First-principles data

With r2SCAN+rVV10, we obtain for a neutral vacancy on the copper sublattice (VCu) in nickel copper antimonide Ni2CuSb (Fm-3m, No. 225) (32-atom host supercell, chemical potentials taken from the elemental phases) a formation energy of 0.3 eV.
Calculations on a neutral vacancy on the scandium sublattice (VSc) (11-fold site) in Sc4Ir2Pt intermetallic (R-3m, No. 166) (28-atom host supercell, chemical potentials taken from the elemental phases) with HSE06 (remark: doubtful: it includes the strain energy of another functional's geometry) yield a formation energy of 3.4 eV.